Calculations on two H trapped at one O vacancy in amorphous In–Ga–Zn–O with an In:Ga:Zn cation ratio of 1:1:4 (n-type limit (EF at the CBM), references ½O₂ and ½H₂) with DD-PBE0 (remark: a learned potential made the glass; not checked against measurements) yield a standard deviation over sites of the formation energy (charge +2) of 0.33 eV and a standard deviation over sites of the formation energy (charge 0) of 0.42 eV.
With HSE06, we obtain for an O vacancy holding one H in amorphous In-Ga-Zn oxide (In:Ga:Zn = 5:1:3) (Fermi level at the conduction band minimum, against ½O2 and ½H2) (remark: a learned potential made the glass; not checked against measurements) a standard deviation over sites of the formation energy (charge +1) of 0.37 eV.
Calculations on two H trapped at one O vacancy in amorphous In–Ga–Zn–O with an In:Ga:Zn cation ratio of 1:3:2 (n-type limit (EF at the CBM), references ½O₂ and ½H₂) with HISS (remark: a learned potential made the glass; not checked against measurements) yield a standard deviation over sites of the formation energy (charge +2) of 0.55 eV and a standard deviation over sites of the formation energy (charge 0) of 0.30 eV.
Calculations on H_O (one H on an O site) in amorphous In-Ga-Zn oxide with In:Ga:Zn = 4:1:1 (n-type limit (EF at the CBM), references ½O₂ and ½H₂) with DD-PBE0 (remark: a learned potential made the glass; not checked against measurements; some of its traps are shallow in r2SCAN, and may ionise in a larger cell) yield a standard deviation over sites of the formation energy (charge -1) of 0.49 eV.
Calculations on Cl_O in amorphous In-Ga oxide (In:Ga = 1:1) (n-type limit (EF at the CBM), references ½Cl₂ and ½O₂) with r2SCAN (remark: a learned potential made the glass; not checked against measurements) yield a standard deviation over sites of the formation energy (charge +1) of 0.22 eV.
With HSE06, we obtain for Cl_O in amorphous In-Ga-Zn-O (In:Ga:Zn = 10:1:1) (n-type limit (EF at the CBM), references ½Cl₂ and ½O₂) (remark: a learned potential made the glass; not checked against measurements; some sites trap no further electrons) a standard deviation over sites of the formation energy (charge +1) of 0.64 eV.
With r2SCAN, we obtain for interstitial hydrogen in amorphous indium zinc oxide (In:Zn = 1:5) (EF = E_CBM, μ = ½E(H₂)) (remark: a learned potential made the glass; not checked against measurements) a standard deviation over sites of the formation energy (charge +1) of 0.19 eV and a standard deviation over sites of the formation energy (charge -1, counting only the hydride at -1) of 0.36 eV.
Calculations on F_O in amorphous In-Ga-Zn-O (In:Ga:Zn = 1:1:2) (n-type limit (EF at the CBM), references ½F₂ and ½O₂) with HSE06 (relaxed in HSE06) (remark: a learned potential made the glass; not checked against measurements; some of its traps are shallow in r2SCAN, and may ionise in a larger cell) yield a standard deviation over sites of the formation energy (charge -1) of 0.69 eV.
With HSE06 (relaxed in HSE06), we obtain for Cl on O's site in amorphous Ga-Zn oxide (Ga:Zn = 1:5) (Fermi level at the conduction band minimum, against ½Cl2 and ½O2) (remark: a learned potential made the glass; not checked against measurements) a standard deviation over sites of the formation energy (charge +1) of 0.62 eV.
Calculations on interstitial chlorine in amorphous indium gallium oxide (In:Ga = 1:2) (EF = E_CBM, μ = ½E(Cl₂)) with HISS (remark: a learned potential made the glass; not checked against measurements) yield a standard deviation over sites of the formation energy (charge -1) of 0.20 eV.
With DD-PBE0, we obtain for V_O + 2H defect complex in low-density amorphous InGaZnO₄ (5.53 g cm⁻³) (n-type limit (EF at the CBM), references ½O₂ and ½H₂) (remark: a learned potential made the glass; not checked against measurements) a standard deviation over sites of the formation energy (charge +2) of 0.42 eV and a standard deviation over sites of the formation energy (charge 0) of 0.44 eV.
Calculations on N on O's site in amorphous In-Ga-Zn oxide (In:Ga:Zn = 2:3:1) (Fermi level at the conduction band minimum, against ½N2 and ½O2) with HISS (remark: a learned potential made the glass; not checked against measurements, and a related check on crystals missed; a single hole may be bound too weakly) yield a standard deviation over sites of the formation energy (charge 0) of 0.21 eV.
Calculations on two H trapped at one O vacancy in amorphous In–Ga–Zn–O with an In:Ga:Zn cation ratio of 2:1:2 (n-type limit (EF at the CBM), references ½O₂ and ½H₂) with HISS (remark: a learned potential made the glass; not checked against measurements) yield a standard deviation over sites of the formation energy (charge +2) of 0.50 eV and a standard deviation over sites of the formation energy (charge 0) of 0.41 eV.
Calculations on an O vacancy with two H inside, in amorphous InGaO (cation ratio In:Ga = 1:5) (n-type limit (EF at the CBM), references ½O₂ and ½H₂) with HISS (remark: a learned potential made the glass; not checked against measurements) yield a standard deviation over sites of the formation energy (charge +2) of 0.55 eV and a standard deviation over sites of the formation energy (charge 0) of 0.24 eV.
Calculations on F interstitial in 1:2:1 (In:Ga:Zn) amorphous In-Ga-Zn oxide (EF = E_CBM, μ = ½E(F₂)) with HSE06 (remark: a learned potential made the glass; not checked against measurements) yield a standard deviation over sites of the formation energy (charge -1) of 0.21 eV.
Calculations on interstitial hydrogen in amorphous indium zinc oxide (In:Zn = 1:2) (EF = E_CBM, μ = ½E(H₂)) with r2SCAN (remark: a learned potential made the glass; not checked against measurements) yield a standard deviation over sites of the formation energy (charge +1) of 0.22 eV.
Calculations on N on O's site in amorphous In-Zn oxide (In:Zn = 1:1) (Fermi level at the conduction band minimum, against ½N2 and ½O2) with r2SCAN (remark: a learned potential made the glass; not checked against measurements, and a related check on crystals missed; a single hole may be bound too weakly) yield a standard deviation over sites of the formation energy (charge 0) of 0.27 eV.
Calculations on F_O in amorphous In-Ga-Zn-O (In:Ga:Zn = 5:1:6) (n-type limit (EF at the CBM), references ½F₂ and ½O₂) with HISS (remark: a learned potential made the glass; not checked against measurements; some sites trap no further electrons) yield a standard deviation over sites of the formation energy (charge +1) of 0.34 eV.
With r2SCAN, we obtain for interstitial H in amorphous In-Zn oxide (In:Zn = 2:1) (Fermi level at the conduction band minimum, against ½H2) (remark: a learned potential made the glass; not checked against measurements; some of its traps are shallow in r2SCAN, and may ionise in a larger cell) a standard deviation over sites of the formation energy (charge -1) of 0.53 eV and a standard deviation over sites of the formation energy (charge -1, counting only the hydride at -1) of 0.38 eV.
Calculations on interstitial oxygen in amorphous indium gallium oxide (In:Ga = 3:1) (EF = E_CBM, μ = ½E(O₂)) with HISS (remark: a learned potential made the glass; not checked against measurements, and a related check on crystals missed) yield a standard deviation over sites of the formation energy (charge 0) of 0.13 eV and a standard deviation over sites of the formation energy (charge -2) of 0.37 eV.
Calculations on two H trapped at one O vacancy in amorphous In–Ga–Zn–O with an In:Ga:Zn cation ratio of 3:1:2 (n-type limit (EF at the CBM), references ½O₂ and ½H₂) with r2SCAN (remark: a learned potential made the glass; not checked against measurements) yield a standard deviation over sites of the formation energy (charge +2) of 0.45 eV and a standard deviation over sites of the formation energy (charge 0) of 0.36 eV.
With HSE06 (relaxed in HSE06), we obtain for N_O in amorphous In-Ga-Zn-O (In:Ga:Zn = 4:2:3) (n-type limit (EF at the CBM), references ½N₂ and ½O₂) (remark: a learned potential made the glass; not checked against measurements, and a related check on crystals missed) a standard deviation over sites of the formation energy (charge +1) of 0.31 eV, a standard deviation over sites of the formation energy (charge 0) of 0.22 eV and a standard deviation over sites of the formation energy (charge -1) of 0.32 eV.
With HISS, we obtain for an O vacancy with two H inside, in amorphous InGaO (cation ratio In:Ga = 2:1) (n-type limit (EF at the CBM), references ½O₂ and ½H₂) (remark: a learned potential made the glass; not checked against measurements) a standard deviation over sites of the formation energy (charge +2) of 0.41 eV and a standard deviation over sites of the formation energy (charge 0) of 0.22 eV.
Calculations on interstitial O in amorphous In-Zn oxide (In:Zn = 1:3) (Fermi level at the conduction band minimum, against ½O2) with HISS (remark: a learned potential made the glass; not checked against measurements, and a related check on crystals missed) yield a standard deviation over sites of the formation energy (charge 0) of 0.15 eV and a standard deviation over sites of the formation energy (charge -2) of 0.29 eV.
Calculations on interstitial hydrogen in amorphous indium zinc oxide (In:Zn = 5:1) (EF = E_CBM, μ = ½E(H₂)) with r2SCAN (remark: a learned potential made the glass; not checked against measurements) yield a standard deviation over sites of the formation energy (charge +1) of 0.23 eV and a standard deviation over sites of the formation energy (charge -1, counting only the hydride at -1) of 0.37 eV.
Calculations on an O vacancy in amorphous In-Ga-Zn oxide (In:Ga:Zn = 3:1:1) (Fermi level at the conduction band minimum, against ½O2) with HSE06 (remark: a learned potential made the glass; not checked against measurements) yield a standard deviation over sites of the formation energy (charge +2) of 0.68 eV.
With HSE06 (relaxed in HSE06), we obtain for H_O (one H on an O site) in amorphous In-Ga-Zn oxide with In:Ga:Zn = 1:4:1 (n-type limit (EF at the CBM), references ½O₂ and ½H₂) (remark: a learned potential made the glass; not checked against measurements) a standard deviation over sites of the formation energy (charge +1) of 0.35 eV.
With HISS, we obtain for Cl on O's site in amorphous In2O3 (Fermi level at the conduction band minimum, against ½Cl2 and ½O2) (remark: a learned potential made the glass; not checked against measurements; some sites trap no further electrons) a standard deviation over sites of the formation energy (charge +1) of 0.54 eV.
Calculations on F_O in amorphous In-Ga-Zn-O (In:Ga:Zn = 1:3:6) (n-type limit (EF at the CBM), references ½F₂ and ½O₂) with HISS (remark: a learned potential made the glass; not checked against measurements) yield a standard deviation over sites of the formation energy (charge +1) of 0.28 eV.